Within GGA-PBEsol, an In substitutional on Zn in tetragonal ZnSiN2 (zinc silicon nitride) in I-42d, tetragonal (substituted fraction x = 1/8) is found to have a substitution energy of 2.8 eV.